Calculated properties

GAM predicts that Ge<sub>2</sub>AlTaO<sub>6</sub> (R-3) (R-3 ordered phase, 0% dissimilar pairs) has a calculated E<sub>g</sub> of 1.1 eV.
GW (G0W0 from HSE06) gives YScRh<sub>2</sub>Te<sub>2</sub> (P-4m2) a calculated E<sub>g</sub> of 0.8 eV.
BEEF-vdW gives HfSb (R3m) a calculated E<sub>g</sub> of 0.0 eV.
In the lab, CuGe2P3 (phase not stated) shows a band gap of 0.9 eV (298 K). revM11 predicts that CuGe<sub>2</sub>P<sub>3</sub> (Cc) has a calculated E<sub>g</sub> of 4.7 eV.